Simulation summary

When the gas-phase reaction Al(C2H5)2(OH) + H2O → Al(C2H5)(OH)2 + C2H6 is calculated with transition-state theory with Eckart tunneling on ωB97M-V//ωB97X-D3(BJ) (remark: this method missed its lab check on rates; overstated, as the saddle lies below the reactants), the log10 of the ratio of reaction rate to collision rate at 100 °C in the high-pressure limit is -3.6, the log10 of the ratio of reaction rate to collision rate at 200 °C in the high-pressure limit is -3.8, the log10 of the ratio of reaction rate to collision rate at 300 °C in the high-pressure limit is -3.9 and the log10 of the ratio of reaction rate to collision rate at 400 °C in the high-pressure limit is -4.0. When the abstraction reaction Si(CH3)4 + O → Si(CH2)(CH3)3 + OH in the gas phase is calculated with transition-state theory with Eckart tunneling on ωB97M-V//ωB97X-D3(BJ), the log10 of the ratio of reaction rate to collision rate at 100 °C in the high-pressure limit is -3.9, the log10 of the ratio of reaction rate to collision rate at 200 °C in the high-pressure limit is -3.6, the log10 of the ratio of reaction rate to collision rate at 300 °C in the high-pressure limit is -3.3 and the log10 of the ratio of reaction rate to collision rate at 400 °C in the high-pressure limit is -3.1. When the gas-phase reaction GaF3 + CH3SH → Ga(CH3S)F2 + HF is calculated with transition-state theory with Eckart tunneling on ωB97M-V//ωB97X-D3(BJ) (remark: this method missed its lab check on rates; overstated, as the saddle lies below the reactants), the log10 of the ratio of reaction rate to collision rate at 100 °C in the high-pressure limit is 0.0, the log10 of the ratio of reaction rate to collision rate at 200 °C in the high-pressure limit is -0.4, the log10 of the ratio of reaction rate to collision rate at 300 °C in the high-pressure limit is -1.0 and the log10 of the ratio of reaction rate to collision rate at 400 °C in the high-pressure limit is -1.5. We ran transition-state theory with Eckart tunneling on ωB97M-V//ωB97X-D3(BJ) on the vapor-phase ligand metathesis of ReF6 with AlH3 giving ReHF5 and AlH2F (remark: not checked against measurements; overstated, as the saddle lies below the reactants; strong spin-orbit coupling is left out) and found that its log10 of the ratio of reaction rate to collision rate at 100 °C in the high-pressure limit is -4.1, its log10 of the ratio of reaction rate to collision rate at 200 °C in the high-pressure limit is -4.1, its log10 of the ratio of reaction rate to collision rate at 300 °C in the high-pressure limit is -4.1 and its log10 of the ratio of reaction rate to collision rate at 400 °C in the high-pressure limit is -4.1. When the gas-phase protolysis SiF4 + CH3CH(CH3)OH → SiF3OCH(CH3)2 + HF is calculated with transition-state theory with Eckart tunneling on ωB97M-V//ωB97X-D3(BJ) (remark: this method missed its lab check on rates), the log10 of the ratio of reaction rate to collision rate at 100 °C in the high-pressure limit is -14.6, the log10 of the ratio of reaction rate to collision rate at 200 °C in the high-pressure limit is -12.7, the log10 of the ratio of reaction rate to collision rate at 300 °C in the high-pressure limit is -11.4 and the log10 of the ratio of reaction rate to collision rate at 400 °C in the high-pressure limit is -10.5. We ran transition-state theory with Eckart tunneling on ωB97M-V//ωB97X-D3(BJ) (ωB97X-V for some structures) on the gas-phase ligand exchange Ru(acac)2(CO)2 + AlH3 → RuH(acac)(CO)2 + AlH2(acac) (acac: acetylacetonate) (remark: not checked against measurements; one step's saddle wasn't found in DFT; overstated, as the saddle lies below the reactants) and found that its log10 of the ratio of reaction rate to collision rate at 100 °C in the high-pressure limit is 0.0, its log10 of the ratio of reaction rate to collision rate at 200 °C in the high-pressure limit is -0.2, its log10 of the ratio of reaction rate to collision rate at 300 °C in the high-pressure limit is -0.6 and its log10 of the ratio of reaction rate to collision rate at 400 °C in the high-pressure limit is -1.1. We ran transition-state theory with Eckart tunneling on ωB97M-V//ωB97X-D3(BJ) on the gas-phase reaction GeCl(OH)3 + H2O → Ge(OH)4 + HCl (remark: this method missed its lab check on rates) and found that its log10 of the ratio of reaction rate to collision rate at 100 °C in the high-pressure limit is -12.0, its log10 of the ratio of reaction rate to collision rate at 200 °C in the high-pressure limit is -10.7, its log10 of the ratio of reaction rate to collision rate at 300 °C in the high-pressure limit is -9.8 and its log10 of the ratio of reaction rate to collision rate at 400 °C in the high-pressure limit is -9.2. When the gas-phase protolysis Ta(OH)2Br3 + H2O → Ta(OH)3Br2 + HBr is calculated with transition-state theory with Eckart tunneling on ωB97M-V//ωB97X-D3(BJ) (remark: this method missed its lab check on rates; a lower saddle may exist), the log10 of the ratio of reaction rate to collision rate at 100 °C in the high-pressure limit is -4.4, the log10 of the ratio of reaction rate to collision rate at 200 °C in the high-pressure limit is -4.6, the log10 of the ratio of reaction rate to collision rate at 300 °C in the high-pressure limit is -4.7 and the log10 of the ratio of reaction rate to collision rate at 400 °C in the high-pressure limit is -4.7. We ran transition-state theory with Eckart tunneling on ωB97M-V//ωB97X-D3(BJ) on the gas-phase oxidative addition Ru(Me-amd)2(CO) + N2H4 → Ru(Me-amd)2(NH2)2(CO) (Me-amd: N,N'-dimethylacetamidinate) (remark: this method missed its lab check on rates; spin-contaminated; may be far slower at low pressure) and found that its log10 of the ratio of reaction rate to collision rate at 100 °C in the high-pressure limit is -27.7, its log10 of the ratio of reaction rate to collision rate at 200 °C in the high-pressure limit is -23.2, its log10 of the ratio of reaction rate to collision rate at 300 °C in the high-pressure limit is -20.0 and its log10 of the ratio of reaction rate to collision rate at 400 °C in the high-pressure limit is -17.7. When the gas-phase protolysis ScCp2Cl + HCl → ScCpCl2 + CpH is calculated with transition-state theory with Eckart tunneling on ωB97M-V//ωB97X-D3(BJ) (remark: this method missed its lab check on rates), the log10 of the ratio of reaction rate to collision rate at 100 °C in the high-pressure limit is -6.7, the log10 of the ratio of reaction rate to collision rate at 200 °C in the high-pressure limit is -6.3, the log10 of the ratio of reaction rate to collision rate at 300 °C in the high-pressure limit is -6.0 and the log10 of the ratio of reaction rate to collision rate at 400 °C in the high-pressure limit is -5.7. When the gas-phase ligand exchange Sb(N(CH3)2)3 + AlH3 → SbH(N(CH3)2)2 + AlH2(N(CH3)2) is calculated with transition-state theory with Eckart tunneling on ωB97M-V//ωB97X-D3(BJ) (remark: not checked against measurements; in ωB97M-V at 300 °C it's limited by collisions, so only an upper bound; overstated, as the saddle lies below the reactants; the pair may be trapped as a complex), the log10 of the ratio of reaction rate to collision rate at 100 °C in the high-pressure limit is 0.0, the log10 of the ratio of reaction rate to collision rate at 200 °C in the high-pressure limit is 0.0, the log10 of the ratio of reaction rate to collision rate at 300 °C in the high-pressure limit is 0.0 and the log10 of the ratio of reaction rate to collision rate at 400 °C in the high-pressure limit is 0.0. We ran transition-state theory with Eckart tunneling on ωB97M-V//ωB97X-D3(BJ) on gas-phase silyl group transfer between HfI4 and Si2Cl6 producing Hf(SiCl3)I3 and SiCl3I (remark: not checked against measurements) and found that its log10 of the ratio of reaction rate to collision rate at 100 °C in the high-pressure limit is -32.1, its log10 of the ratio of reaction rate to collision rate at 200 °C in the high-pressure limit is -26.6, its log10 of the ratio of reaction rate to collision rate at 300 °C in the high-pressure limit is -23.0 and its log10 of the ratio of reaction rate to collision rate at 400 °C in the high-pressure limit is -20.5. We ran transition-state theory with Eckart tunneling on ωB97M-V//ωB97X-D3(BJ) on Pt(CH2CHCH2)2 + SiH4 → PtH(CH2CHCH2)2(SiH3) (gas phase, oxidative addition) (remark: this method missed its lab check on rates; may be far slower at low pressure) and found that its log10 of the ratio of reaction rate to collision rate at 100 °C in the high-pressure limit is -8.5, its log10 of the ratio of reaction rate to collision rate at 200 °C in the high-pressure limit is -7.5, its log10 of the ratio of reaction rate to collision rate at 300 °C in the high-pressure limit is -6.8 and its log10 of the ratio of reaction rate to collision rate at 400 °C in the high-pressure limit is -6.3. We ran transition-state theory with Eckart tunneling on ωB97M-V//ωB97X-D3(BJ) on the gas-phase oxidative addition RhH(PF3)3 + SiH4 → RhH2(SiH3)(PF3)3 (remark: this method missed its lab check on rates; a far lower saddle may exist; overstated, as the saddle lies below the reactants; may be far slower at low pressure) and found that its log10 of the ratio of reaction rate to collision rate at 100 °C in the high-pressure limit is -0.1, its log10 of the ratio of reaction rate to collision rate at 200 °C in the high-pressure limit is -0.6, its log10 of the ratio of reaction rate to collision rate at 300 °C in the high-pressure limit is -1.2 and its log10 of the ratio of reaction rate to collision rate at 400 °C in the high-pressure limit is -1.6.